We ran r²SCAN+rVV10 on FeRuP3 in Pnma and found that its V/N is 13.2 Å³ per atom.
We ran r²SCAN on Mn₇Se₈ in No. 115 and found that its V/N is 25.0 Å³ per atom.